With DFT-r2SCAN, we obtain for Cu$_8$BaP$_4$ in I4/m a reflectance at 450 nm of 41 %, a reflectance at 550 nm of 39 %, a reflectance at 633 nm of 37 % and a reflectance at 650 nm of 37 %.
Calculations on Bi$_2$Au$_2$Ba in P2$_1$/m with r2SCAN+rVV10 yield a ratio of absorption cross-section to particle volume for a small sphere suspended in water at wavelengths of 400 to 700 nm of 15 μm²/μm³ and a ratio of absorption cross-section to particle volume for a small sphere suspended in water at wavelengths of 700 to 1350 nm of 6.0 μm²/μm³.
Calculations on CuYCs$_2$Br$_6$ in Fm$\bar{3}$m with r2SCAN+rVV10 yield an electron DOS mass m$_{de}$ of 1.0 m_e, an effective conduction band density of states (300 K) of 2.6e+19 per cm³, an energy separation between the two lowest conduction bands of 0.12 eV, a hole effective mass of 1.9 m_e, a m$_h$* (DOS) of 11 m_e and a valence-band effective DOS at room temperature of 9.5e+20 per cm³.
With DFT-r2SCAN, we obtain for Zn$_3$Ta$_3$C in Fd$\bar{3}$m a bare plasma frequency ω$_{pl}$ of 1.71 eV, a Fermi velocity v$_F$ (rms) of 2.27 ×10⁵ m/s and a resistivity–mean free path product (ρλ) of 41.9 ×10⁻¹⁶ Ω m².